DFT results

Q: What does optB86b-vdW give for a freestanding sheet of InSe (two layers, parallel, Se over Se)?
A: The ionization potential is 5.91 eV.

Task: estimate the PBE+D3(BJ) result for a freestanding sheet of WS₂ (two layers, turned 180°, S over W).
Answer: electron affinity 3.91 eV

Q: What does DFT (PBEsol) give for Ga₂CO (R3m, rhombohedral)?
A: The density of states within about 0.4 eV of the Fermi level is 0.114 states/eV per atom.

Q: What does DFT (PBE) give for Mn6AgZnN2 (P4/mmm) (remark: doubtful: it includes the strain energy of another functional's geometry)?
A: The energy of formation is -0.08 eV per atom.

Q: What does revTPSS give for Ba2Sr2TeSe3 (P4/mmm) (1 + 1 superlattice)?
A: The hole mass (harmonic mean over directions) is 0.443 m_e.

Task: estimate the LDA (VWN) result for a sheet of HfSe2 (two layers, parallel, Se over a deeper Se).
Answer: theoretical band gap 0.29 eV

Task: estimate the DFT-LDA result for a freestanding sheet of Bi₂S₃ (two layers, parallel, S over S).
Answer: ionization potential 6.48 eV

Task: estimate the DFT (PBEsol) result for ThGeTe (I4/mmm, tetragonal).
Answer: elastic constant C33 123.6 GPa, elastic constant C44 53.98 GPa, highest zone-centre vibration of the computed cell 188.4 cm⁻¹, Poisson's ratio (Hill average) 0.261, longitudinal speed of sound in a polycrystal 4.040 km/s and transverse speed of sound in a polycrystal 2.296 km/s